Computed values

PdSe6Br2 in P-1 / r2SCAN+rVV10 / mean electron mass 0.95 m_e
MoVO5 in P1 / r2SCAN+U+rVV10 / mean electron mass 4.20 m_e
clinopyroxene FeNaGe2O6 / r2SCAN+U / mean electron mass 44.00 m_e
AgLuBaSe3 in Cmcm / r2SCAN+rVV10 / mean electron mass 0.61 m_e
YBaF5 in P4/mmm / r2SCAN / mean electron mass 0.69 m_e
Cd2KCsAs2 in P4mm / r2SCAN+rVV10 / mean electron mass 0.13 m_e
Ge3Te2Se in P-3m1 / r2SCAN+rVV10 / mean electron mass 0.12 m_e
Cs2LaPrS4 in P2/m / r2SCAN+rVV10 / mean electron mass 0.58 m_e
InNa2O2F in Pmmn / r2SCAN / mean electron mass 0.45 m_e
Ga2HgCaBr8 in R-3 / r2SCAN+rVV10 / mean electron mass 2.20 m_e
Bi3O2S3 in I4/mmm / r2SCAN+rVV10 / mean electron mass 0.24 m_e
MnCd2MgTe4 in Pmm2 / r2SCAN+rVV10 / mean electron mass 0.24 m_e
GaH2Br5 in P1 / r2SCAN+rVV10 / mean electron mass 0.87 m_e
(NH4)2C8O4F4 in C2/m / r2SCAN+rVV10 / mean electron mass 4.50 m_e
Pb2P2S6 in P21/c / r2SCAN / mean electron mass 0.73 m_e
Ba2(H2PO3)2(C2O4) in C2/c / r2SCAN+rVV10 / mean electron mass 4.80 m_e
Ni3Na3AsO8 in P-1 / r2SCAN+U / mean electron mass 2.50 m_e
C10H18N4O4S3 in P-1 / r2SCAN+rVV10 / mean electron mass 3.80 m_e
C6H6N4S2 in P21/c / r2SCAN+rVV10 / mean electron mass 4.10 m_e
C18H24K2O8S2 in P-1 / r2SCAN+rVV10 / mean electron mass 4.60 m_e
TlCuSc2S4 in Cmcm / r2SCAN / mean electron mass 0.82 m_e
CsKIrF6 in P312 / r2SCAN / mean electron mass 38.00 m_e
Rb6OSe2 in P-3m1 / r2SCAN+rVV10 / mean electron mass 0.34 m_e
Cu2NaRbF8 in I-4 / r2SCAN / mean electron mass 12.00 m_e
OsSm3O7 in Cmcm / r2SCAN / mean electron mass 1.50 m_e
RbAsPo2 in R-3m / r2SCAN+rVV10 / mean electron mass 0.06 m_e
AmAlTeO6 in P-31c / r2SCAN / mean electron mass 20.00 m_e
WVCa2O6 in C2/m / r2SCAN+U / mean electron mass 1.20 m_e
KGaSi3O8 in P-1 / r2SCAN / mean electron mass 0.51 m_e
FeBiY2O7 in Imma / r2SCAN+U / mean electron mass 0.57 m_e
Ti2Mg2SrO7 in Imm2 / r2SCAN / mean electron mass 2.30 m_e
Pu2RbO7 in Imma / r2SCAN / mean electron mass 3.10 m_e